Compound; Symmetry; Theory; High-frequency dielectric constant; RI; Refractive index anisotropy (Δn); Below-bandgap Fresnel reflectance; Electronic dipole polarizability [Å³ per formula unit]
Mn2In2O7; Fd-3m; HSE; 6.44; 2.54; 0.000; 0.189; 17.7